DFT (LDA) gives ScInN2 (P-4m2) (1 + 1 superlattice) a hole effective mass (harmonic mean over directions) of 1.070 m_e, a Voigt–Reuss–Hill shear modulus of 44.96 GPa, a Hill Young's modulus EH of 122.7 GPa, a ν (Hill average) of 0.365, a longitudinal sound velocity vl (polycrystalline) of 6.239 km/s and a polycrystalline transverse sound velocity of 2.878 km/s.